Computed values

Compound; Case; Functional; Remark; Initial-state shift in Al 2p core-electron binding energy (ΔCEBE) from its perfect-crystal value, for a single atom 4.0 Å from the defect center [eV]
corundum (Al₂O₃); Cl_O-Cl_O associate, in the q = 0 charge state; DFT-r2SCAN; such values missed their lab check, which had only other elements; -0.88